perovskite-type SrTiO₃, (001) film at -0.5% biaxial strain, space group Cm, pseudocubic axes a ≤ b, single domain at 0 K and fixed strain; PBEsol (remark: the same calculation in r2SCAN+rVV10 missed its lab check; functionals disagree on whether it's polar; seems to include a switch that may be irreversible; the cell is polar, so this may be a frozen ferroelectric's response; its symmetry isn't settled; r2SCAN+rVV10 missed a lab check of how strain shifts anatase's soft mode; omits the quantum motion that keeps real SrTiO3 non-polar); P_ind normal to the film (E = 1 MV/cm, softer sense): 38.09 μC/cm²; energy-storage density W at 1 MV/cm normal to the film in the softer sense: 4.07 J/cm³
perovskite cell of 4 SrTiO₃ units with 1 of its strontium atoms replaced by barium, (111) film at 0% biaxial strain, space group Pm, pseudocubic axes a ≤ b ≤ c, single domain at 0 K and fixed strain; r²SCAN+rVV10 with PBEsol's Born charges and ε∞ (remark: this method missed its lab check; for one orientation of the dopants; seems to include a switch that may be irreversible; the cell is polar, so this may be a frozen ferroelectric's response; r2SCAN+rVV10 missed a lab check of how strain shifts anatase's soft mode; omits the quantum motion that keeps real SrTiO3 non-polar); P_ind normal to the film (E = 1 MV/cm, softer sense): 40.90 μC/cm²; energy-storage density W at 1 MV/cm normal to the film in the softer sense: 4.29 J/cm³
perovskite cell of 4 SrTiO₃ units with 1 of its titanium atoms replaced by zirconium, (111) film at 0% biaxial strain, space group P1, pseudocubic axes a ≤ b ≤ c, single domain at 0 K and fixed strain; r²SCAN+rVV10 with PBEsol's Born charges and ε∞ (remark: this method missed its lab check; for one orientation of the dopants; seems to include a switch that may be irreversible; the cell is polar, so this may be a frozen ferroelectric's response; r2SCAN+rVV10 missed a lab check of how strain shifts anatase's soft mode; omits the quantum motion that keeps real SrTiO3 non-polar); P_ind normal to the film (E = 1 MV/cm, softer sense): 22.59 μC/cm²; energy-storage density W at 1 MV/cm normal to the film in the softer sense: 5.03 J/cm³
perovskite SrTiO3 with 4 Ba for Sr in 8 formula units, one quasi-random cell, (001) film clamped to the lattice of LaNiO3, space group P42mc, pseudocubic axes a ≤ b, single domain at 0 K and fixed strain; r²SCAN+rVV10 with PBEsol's Born charges and ε∞ (remark: this method missed its lab check; functionals give different forms of the perovskite cell; for one orientation of the dopants; the cell is polar, so this may be a frozen ferroelectric's response; r2SCAN+rVV10 missed a lab check of how strain shifts anatase's soft mode; omits the quantum motion that keeps real SrTiO3 non-polar); P_ind normal to the film (E = 1 MV/cm, softer sense): 1.65 μC/cm²; energy-storage density W at 1 MV/cm normal to the film in the softer sense: 0.83 J/cm³
perovskite cell of 4 SrTiO₃ units with 3 of its strontium atoms replaced by barium, lowest arrangement found, (001) film clamped to the lattice of SrRuO3, space group P4mm, pseudocubic axes a ≤ b, single domain at 0 K and fixed strain; r²SCAN+rVV10 with PBEsol's Born charges and ε∞ (remark: this method missed its lab check; for one orientation of the dopants; the cell is polar, so this may be a frozen ferroelectric's response; r2SCAN+rVV10 missed a lab check of how strain shifts anatase's soft mode; omits the quantum motion that keeps real SrTiO3 non-polar); P_ind normal to the film (E = 1 MV/cm, softer sense): 2.30 μC/cm²; energy-storage density W at 1 MV/cm normal to the film in the softer sense: 1.20 J/cm³
rutile TiO₂ with 1 Ti replaced by Zr in a supercell of 8 formula units, (110) film clamped to the lattice of SnO2, space group P1, the ideal rutile cell's axes a ≤ b, single domain at 0 K and fixed strain; PBEsol (remark: the same calculation in r2SCAN+rVV10 missed its lab check; functionals give different space groups; for one orientation of the dopants; seems to include a switch that may be irreversible; the cell is polar, so this may be a frozen ferroelectric's response; r2SCAN+rVV10 missed a lab check of how strain shifts anatase's soft mode; undoped rutile TiO2 comes out much too soft); P_ind normal to the film (E = 1 MV/cm, softer sense): 10.36 μC/cm²; energy-storage density W at 1 MV/cm normal to the film in the softer sense: 2.93 J/cm³
rutile TiO₂ with 2 La_Ti and 1 V_O per 8-f.u. cell, single-domain (110) thin film coherent with SnO₂, at 0 K and constant strain, energetically preferred among sampled configurations, P1 structure, axes a ≤ b of the rutile parent cell; r²SCAN+rVV10 with PBEsol's Born charges and ε∞ (remark: this method missed its lab check; the rutile cell is probably only metastable; the rutile cell is partly reconstructed; functionals disagree on how polar it is; for one orientation of the dopants; r2SCAN+rVV10 missed a lab check of how strain shifts anatase's soft mode; undoped rutile TiO2 comes out much too soft); P_ind normal to the film (E = 1 MV/cm, softer sense): 1.33 μC/cm²; energy-storage density W at 1 MV/cm normal to the film in the softer sense: 0.67 J/cm³
perovskite-type KNbO₃, (001) film at -1% biaxial strain, space group Cm, pseudocubic axes a ≤ b, single domain at 0 K and fixed strain; r²SCAN+rVV10 with PBEsol's Born charges and ε∞ (remark: this method missed its lab check; functionals give different space groups; the cell is polar, so this may be a frozen ferroelectric's response; r2SCAN+rVV10 missed a lab check of how strain shifts anatase's soft mode); P_ind normal to the film (E = 1 MV/cm, softer sense): 1.82 μC/cm²; energy-storage density W at 1 MV/cm normal to the film in the softer sense: 0.93 J/cm³
rutile phase of TiO₂, (101) film strained 50% of the way to the lattice of MoO2, space group P1, the ideal rutile cell's axes, single domain at 0 K and fixed strain; PBEsol (remark: the same calculation in r2SCAN+rVV10 missed its lab check; seems to include a switch that may be irreversible; r2SCAN+rVV10 missed a lab check of how strain shifts anatase's soft mode; undoped rutile TiO2 comes out much too soft); P_ind normal to the film (E = 1 MV/cm, softer sense): 38.41 μC/cm²; energy-storage density W at 1 MV/cm normal to the film in the softer sense: 16.49 J/cm³
rutile TiO2, (111) film clamped to the lattice of RuO2, space group Cm, the ideal rutile cell's axes a ≤ b, single domain at 0 K and fixed strain; PBEsol (remark: the same calculation in r2SCAN+rVV10 missed its lab check; its symmetry isn't settled; r2SCAN+rVV10 missed a lab check of how strain shifts anatase's soft mode; undoped rutile TiO2 comes out much too soft); P_ind normal to the film (E = 1 MV/cm, softer sense): 35.72 μC/cm²; energy-storage density W at 1 MV/cm normal to the film in the softer sense: 17.94 J/cm³
rutile TiO2, (101) film strained 50% of the way to the lattice of WO2, space group P1, the ideal rutile cell's axes, single domain at 0 K and fixed strain; PBEsol (remark: the same calculation in r2SCAN+rVV10 missed its lab check; the field probably drives it into or near another form; r2SCAN+rVV10 missed a lab check of how strain shifts anatase's soft mode; undoped rutile TiO2 comes out much too soft); P_ind normal to the film (E = 1 MV/cm, softer sense): 38.95 μC/cm²; energy-storage density W at 1 MV/cm normal to the film in the softer sense: 19.32 J/cm³
rutile TiO₂ with 2 Al_Ti and 1 V_O per 8-f.u. cell, lowest arrangement found, (110) film strained 50% of the way to the lattice of RuO2, space group Cm, the ideal rutile cell's axes a ≤ b, single domain at 0 K and fixed strain; LDA (remark: the same calculation in r2SCAN+rVV10 missed its lab check; r2SCAN+rVV10 missed a lab check of how strain shifts anatase's soft mode; undoped rutile TiO2 comes out much too soft); P_ind normal to the film (E = 1 MV/cm, softer sense): 3.19 μC/cm²; energy-storage density W at 1 MV/cm normal to the film in the softer sense: 1.64 J/cm³
perovskite-type SrTiO₃, (111) film clamped to the lattice of SrMoO3, space group Cc, pseudocubic axes a ≤ b ≤ c, single domain at 0 K and fixed strain; r²SCAN+rVV10 with PBEsol's Born charges and ε∞ (remark: this method missed its lab check; functionals give different space groups; seems to include a switch that may be irreversible; the cell is polar, so this may be a frozen ferroelectric's response; r2SCAN+rVV10 missed a lab check of how strain shifts anatase's soft mode; omits the quantum motion that keeps real SrTiO3 non-polar); P_ind normal to the film (E = 1 MV/cm, softer sense): 38.18 μC/cm²; energy-storage density W at 1 MV/cm normal to the film in the softer sense: 11.51 J/cm³
perovskite-type BaTiO₃, (111) film at +2% biaxial strain, space group Cm, pseudocubic axes a ≤ b ≤ c, single domain at 0 K and fixed strain; PBEsol (remark: the same calculation in r2SCAN+rVV10 missed its lab check; the cell is polar, so this may be a frozen ferroelectric's response; r2SCAN+rVV10 missed a lab check of how strain shifts anatase's soft mode); P_ind normal to the film (E = 1 MV/cm, softer sense): 3.30 μC/cm²; energy-storage density W at 1 MV/cm normal to the film in the softer sense: 1.63 J/cm³
rutile TiO₂ with 2 Sc_Ti and 1 V_O per 8-f.u. cell, minimum-energy configuration among those tried, (110) film with in-plane lattice fixed to SnO₂, SG Cm, ideal rutile axes a ≤ b, one domain, 0 K, constant strain; PBEsol (remark: the same calculation in r2SCAN+rVV10 missed its lab check; for one orientation of the dopants; the cell is polar, so this may be a frozen ferroelectric's response; r2SCAN+rVV10 missed a lab check of how strain shifts anatase's soft mode; undoped rutile TiO2 comes out much too soft); P_ind normal to the film (E = 1 MV/cm, softer sense): 2.71 μC/cm²; energy-storage density W at 1 MV/cm normal to the film in the softer sense: 1.37 J/cm³
anatase TiO2 with 1 Hf for Ti in 8 formula units, (101) film at +2% biaxial strain, space group P1, the ideal anatase cell's axes, single domain at 0 K and fixed strain; LDA (remark: the same calculation in r2SCAN+rVV10 missed its lab check; the cell is polar, so this may be a frozen ferroelectric's response; r2SCAN+rVV10 missed a lab check of how strain shifts anatase's soft mode); P_ind normal to the film (E = 1 MV/cm, softer sense): 3.93 μC/cm²; energy-storage density W at 1 MV/cm normal to the film in the softer sense: 1.96 J/cm³
anatase TiO2 with 1 Zr for Ti in 8 formula units, (101) film at +2% biaxial strain, space group P1, the ideal anatase cell's axes, single domain at 0 K and fixed strain; LDA (remark: the same calculation in r2SCAN+rVV10 missed its lab check; the cell is polar, so this may be a frozen ferroelectric's response; r2SCAN+rVV10 missed a lab check of how strain shifts anatase's soft mode); P_ind normal to the film (E = 1 MV/cm, softer sense): 4.03 μC/cm²; energy-storage density W at 1 MV/cm normal to the film in the softer sense: 2.02 J/cm³
rutile TiO₂ with 1 Ti replaced by Si in a supercell of 8 formula units, (110) film at +2% biaxial strain, space group P1, the ideal rutile cell's axes a ≤ b, single domain at 0 K and fixed strain; PBEsol (remark: the same calculation in r2SCAN+rVV10 missed its lab check; functionals disagree on how polar it is; for one orientation of the dopants; seems to include a switch that may be irreversible; the cell is polar, so this may be a frozen ferroelectric's response; r2SCAN+rVV10 missed a lab check of how strain shifts anatase's soft mode; undoped rutile TiO2 comes out much too soft); P_ind normal to the film (E = 1 MV/cm, softer sense): 20.13 μC/cm²; energy-storage density W at 1 MV/cm normal to the film in the softer sense: 5.61 J/cm³
perovskite KTaO3, (001) film at -2% biaxial strain, space group P4mm, pseudocubic axes a ≤ b, single domain at 0 K and fixed strain; PBEsol (remark: the same calculation in r2SCAN+rVV10 missed its lab check; the cell is polar, so this may be a frozen ferroelectric's response; r2SCAN+rVV10 missed a lab check of how strain shifts anatase's soft mode; the soft mode is very sensitive to the pseudopotentials); P_ind normal to the film (E = 1 MV/cm, softer sense): 2.55 μC/cm²; energy-storage density W at 1 MV/cm normal to the film in the softer sense: 1.31 J/cm³
8-formula-unit anatase TiO₂ supercell with 1 Sn substituted for Ti, monodomain epitaxial (101) film, misfit strain 0%, P4̄2m symmetry, ideal anatase cell setting, at 0 K and constant strain; PBEsol (remark: the same calculation in r2SCAN+rVV10 missed its lab check; r2SCAN+rVV10 missed a lab check of how strain shifts anatase's soft mode); P_ind normal to the film (E = 1 MV/cm, softer sense): 4.90 μC/cm²; energy-storage density W at 1 MV/cm normal to the film in the softer sense: 2.43 J/cm³
rutile TiO₂ with 2 Ga_Ti and 1 V_O per 8-f.u. cell, single-domain (110) thin film coherent with RuO₂, at 0 K and constant strain, energetically preferred among sampled configurations, P1 structure, axes a ≤ b of the rutile parent cell; LDA (remark: the same calculation in r2SCAN+rVV10 missed its lab check; for one orientation of the dopants; the cell is polar, so this may be a frozen ferroelectric's response; r2SCAN+rVV10 missed a lab check of how strain shifts anatase's soft mode; undoped rutile TiO2 comes out much too soft); P_ind normal to the film (E = 1 MV/cm, softer sense): 8.80 μC/cm²; energy-storage density W at 1 MV/cm normal to the film in the softer sense: 4.94 J/cm³
rutile TiO₂ with 2 Al_Ti and 1 V_O per 16-f.u. cell, lowest arrangement found, (100) film at -2% biaxial strain, space group Cm, the ideal rutile cell's axes, single domain at 0 K and fixed strain; r²SCAN+rVV10 with PBEsol's Born charges and ε∞ (remark: this method missed its lab check; the rutile cell can't hold a distortion that may lower it; r2SCAN+rVV10 missed a lab check of how strain shifts anatase's soft mode; undoped rutile TiO2 comes out much too soft); P_ind normal to the film (E = 1 MV/cm, softer sense): 6.87 μC/cm²; energy-storage density W at 1 MV/cm normal to the film in the softer sense: 3.40 J/cm³
perovskite-type SrTiO₃, (001) film clamped to the lattice of SrRuO3, space group Cc, pseudocubic axes a ≤ b, single domain at 0 K and fixed strain; PBEsol (remark: the same calculation in r2SCAN+rVV10 missed its lab check; functionals disagree on how polar it is; seems to include a switch that may be irreversible; the cell is polar, so this may be a frozen ferroelectric's response; its symmetry isn't settled; r2SCAN+rVV10 missed a lab check of how strain shifts anatase's soft mode; omits the quantum motion that keeps real SrTiO3 non-polar); P_ind normal to the film (E = 1 MV/cm, softer sense): 30.84 μC/cm²; energy-storage density W at 1 MV/cm normal to the film in the softer sense: 5.54 J/cm³
rutile phase of TiO₂, (111) film at +3% biaxial strain, space group Cc, the ideal rutile cell's axes a ≤ b, single domain at 0 K and fixed strain; r²SCAN+rVV10 with PBEsol's Born charges and ε∞ (remark: this method missed its lab check; functionals disagree on how polar it is; the cell is polar, so this may be a frozen ferroelectric's response; r2SCAN+rVV10 missed a lab check of how strain shifts anatase's soft mode; undoped rutile TiO2 comes out much too soft); P_ind normal to the film (E = 1 MV/cm, softer sense): 18.11 μC/cm²; energy-storage density W at 1 MV/cm normal to the film in the softer sense: 8.96 J/cm³